rearranged amorphous InGaZnO4 with OH, then modified by replacing OH with F (3.4 per nm²), recoil ejection of InF from the surface, outward normal recoil direction for the entire InF unit, held by 4 In-O and 1 In-F bonds to the surface, In 1.99 Å below the uppermost atom, 1.16 nm² slab at 0 K
functional: r²SCAN molecular dynamics
remark: not checked against measurements; a learned potential made the glass
outward kinetic energy left to the InF2(OH) once it has escaped (estimated after a recoil of 9.452 eV): 0.51 eV
outward kinetic energy left to the InF2(OH) once it has escaped (estimated after a recoil of 10.33 eV): 1.23 eV
outward kinetic energy left to the InF2(OH) once it has escaped (estimated after a recoil of 11.77 eV): 2.40 eV